DFT results

r²SCAN predicts that Ru3Au5 intermetallic (P3m1, trigonal) has an E_form of 0.1 eV/atom.

r²SCAN gives YFeN2 (C2/m) a mass density of 5.91 g/cc and a cohesive energy of 5.64 eV/atom.